First-principles data

Task: estimate the DFT-r2SCAN result for Zn3BeS4 (space group No. 160) (under uniaxial strain of +1.6% in the [1-100] direction).
Answer: ΔE vs. the undeformed cell 1.500 meV per atom and stress along the uniaxial loading direction (positive for tension) 1.644 GPa